GGA-PBE run on Hf3N2O3 (Cmcm), at a pressure of 4 GPa finished: orientationally averaged effective hole mass (harmonic average) = 0.968 mₑ